Computed values

We ran r²SCAN on the Pd₃Zr/a-ZrO₂ interface (remark: a learned potential made the glass) and found that its metal work function after separation from the dielectric is 4.050 eV and its ideal work of separation with unrelaxed surfaces is 2.080 J/m².
We ran r²SCAN on crystalline Ti3Hf on amorphous Al2O3 (remark: a learned potential made the glass) and found that its metal work function after separation from the dielectric is 4.084 eV and its ideal work of separation with unrelaxed surfaces is 4.193 J/m².